Simulation summary

| compound | space group | functional | result |
|---|---|---|---|
| ScMnFeCo3 | R3m, No. 160 | r2SCAN+rVV10 | computed E_gap 0.00 eV |
| Pt3Cd | Cmmm | DFT-HSE06 | formation energy -0.28 eV per atom |